4H-SiC, complex of an O-on-C substitution and a Ti-on-Si substitution (O_{C}–Ti_{Si}), 4H polytype, charge +2, on the C site with 4 Si at 1.88 to 1.90 Å and the Si site with 4 C at 1.88 to 1.89 Å, atom: Ti with 3 C at 1.97 to 2.01 Å and 1 O at 2.05 Å, part of the defect by r2SCAN ΔSCF (remark: such values missed their lab check, which had only other elements) → core-level Ti 2p binding-energy shift (relative to Ti on Si's site at charge 0) 1.41 eV, initial-state part of the Ti 2p shift (relative to Ti on Si's site at charge 0) 1.55 eV, final-state (screening) part of the Ti 2p shift (relative to Ti on Si's site at charge 0) -0.14 eV
w-AlN, complex of a Mg-on-Al substitution and a Ti-on-Al substitution (Mg_{Al}–Ti_{Al}), charge 0, atom: Ti with 4 N at 1.87 to 1.94 Å, part of the defect by HSE06 ΔSCF on r2SCAN geometries (remark: such values missed their lab check, which had only other elements) → core-level Ti 2p binding-energy shift (relative to Ti on Al's site at charge +1) -0.66 eV
monoclinic HfO2 (space group P21/c), Lu on Hf's site next to Ti on Hf's site, charge -1, atom: Ti with 7 O at 1.83 to 2.41 Å, part of the defect by PBEsol ΔSCF on r2SCAN geometries (remark: such values missed their lab check, which had only other elements) → core-level Ti 2p binding-energy shift (relative to Ti on Hf's site at charge 0) -0.29 eV